DFT results

Formula	Space group	System	Theory	Remark	Result
In3N6Sc2Y	Cm, No. 8	O on the N site (O_N) (next to 3 In, 1 Sc and 2 Y), O doping level: 8.33%	r²SCAN	-	a-axis lattice constant 17.10 Å; unit cell dimension b 3.298 Å; unit-cell edge length c 5.723 Å; average distance from the dopant site to its 6 nearest neighbors 2.402 Å; volumetric strain based on volume per atom 0.681 %
LaLuP5Y3	Cm, No. 8	-	HSE	-	density of states N(E) averaged over approximately E_F ± 0.4 eV 0.056 states/eV per atom
NiPd	P3m1, No. 156	-	MEAM (force field)	-	c44 51.30 GPa; isotropic Poisson ratio (VRH) 0.345; longitudinal wave speed c_L in a polycrystal 5.113 km s⁻¹; transverse wave speed c_T in a polycrystalline solid 2.484 km s⁻¹; Θ_D (elastic) 352.5 K
HfSi6TaZr	P2, No. 3	W on the Ta site (W_Ta), site fraction 1/4	r2SCAN+SOC	doubtful: it includes the strain energy of another functional's geometry	energy of substitution 0.7 eV